Calculated properties

H2CdF4 (space group C2/m) (at 2.5 GPa) was studied in DFT (PBEsol), where its me* equals 0.48 mₑ.

Within PET-OMAD-S (machine-learned potential), Ag6AsPS8 (space group Pm, no. 6) is found to have a lowest optical phonon frequency at Γ (imaginary shown as negative) of 28.38 cm⁻¹.

Co3Mn2Pd2Ni (space group P-4m2) was studied in r2SCAN meta-GGA, where its magnetization M equals 1.85 μB/atom.

CoNi3Au2Sn8 (space group Pm, no. 6) was studied in PET-OMat-S (machine-learned potential), where its formation energy equals -0.20 eV atom⁻¹.